Formula & Symmetry & Case & Theory & Remark & Result \\
\hline
w-aluminium nitride & - & Zr$_\text{Al}$-N$_\text{i}$ pair, charge -2, atom: Al with 5 N at 1.94 to 2.01 Å, 1.9 Å from the defect & PBEsol ΔSCF on r2SCAN geometries & such values missed their lab check, which had only other elements & core-level Al 2p binding-energy shift (relative to the perfect crystal) -1.24 eV \\
amorphous In-Zn oxide (In:Zn = 2:1) & - & O atom (of a hydroxyl; neighbours Zn at 2.02 Å (which has 4 O), Zn at 2.09 Å (4 O), In at 2.33 Å (6 O); H at 0.967 Å; 0.97 Å from the defect) at interstitial H (charge +1; as a hydroxyl; nearest metals Zn at 2.4 Å, Zn at 2.5 Å, Zn at 2.5 Å, In at 2.8 Å and Zn at 2.9 Å), 1 eV broadening, energy scale calibrated to ZnO's measured peak & LAK with a full core hole on r2SCAN geometries & such values missed their lab check; a learned potential made the glass & onset of the O K-edge absorption (where the cross-section reaches 0.25 Mb) 532.69 eV; centroid of the O K-edge absorption (over 528 to 548 eV) 539.03 eV; peak energy of the O K-edge absorption (1st of 2 peaks) 537.0 eV; peak energy of the O K-edge absorption (2nd of 2 peaks) 538.9 eV \\
ditantalum carbide & P$\bar{3}$m1 & Ga$_\text{C}$ center & optB86b-vdW on r2SCAN geometries & not checked against measurements & solution energy (against bulk Ga and diamond) 5.57 eV \\
diamond cubic Si & Fd-3m & In on Si's site next to interstitial Cr, charge 0, spin 5/2, about C3v symmetry, nucleus: Si with 4 Si at 2.32 to 2.36 Å, 4.82 Å from the atom with the most spin, mean of 3 alike & DD-PBE0 on HSE06 geometries & - & net spin on the atom (in its Voronoi cell) 0.020 electrons \\
amorphous ternary oxide containing indium and zinc in a mole ratio of 1 to 1 & - & O atom (neighbours In at 2.14 Å (which has 5 O), In at 2.15 Å (4 O), In at 2.16 Å (4 O); 1.53 Å from the defect) at an O vacancy (charge +2; the missing O was bonded to 4 In; nearest metals In at 1.7 Å, In at 2.5 Å, In at 2.7 Å, In at 2.7 Å and Zn at 3.5 Å), spectral broadening 1 eV, measured ZnO peak used as the energy calibration standard & r2SCAN with half a core hole & not checked against measurements; a learned potential made the glass; the structure isn't a minimum in HSE06 & peak cross-section of the O K-edge absorption (1st of 3 peaks) 1.41 Mb; peak cross-section of the O K-edge absorption (2nd of 3 peaks) 0.78 Mb; peak cross-section of the O K-edge absorption (3rd of 3 peaks) 0.47 Mb \\
amorphous ternary oxide containing gallium and zinc in a mole ratio of 5 to 1 & - & O atom (bonded to 3 Ga at 1.91 to 1.98 Å), defect-free quenched configuration #8 & r2SCAN with semicore states & such values missed their lab check; a learned potential made the glass & quadrupole coupling C_Q of ¹⁷O 5.92 MHz \\
gaseous RhCp(CO)(NMe3) & - & name: carbonyl(cyclopentadienyl)(trimethylamine)rhodium & G0W0@ωB97X-D3(BJ)//ωB97X-D3(BJ) & not checked against measurements & binding energy of occupied level 13 (counted from the highest, with levels of like energy grouped) 14.4 eV; binding energy of occupied level 14 (counted from the highest, with levels of like energy grouped) 14.5 eV; binding energy of occupied level 15 (counted from the highest, with levels of like energy grouped) 14.6 eV; binding energy of occupied level 16 (counted from the highest, with levels of like energy grouped) 14.6 eV; binding energy of occupied level 17 (counted from the highest, with levels of like energy grouped) 16.6 eV; binding energy of occupied level 18 (counted from the highest, with levels of like energy grouped) 16.9 eV \\
Ga on As's site near the interface of HfO2 on GaAs(110) & - & 1.1 Å into the GaAs from interface 1, the upper (110) face of GaAs against HfO2, at a site bonded to 3 Ga + 1 Hf & TASK & one site in one model; not converged with the cell's size; the same calculation in HSE06 missed its lab check & effective correlation energy U (charge 0) 1.38 eV; effective correlation energy U (charge -1) 0.04 eV \\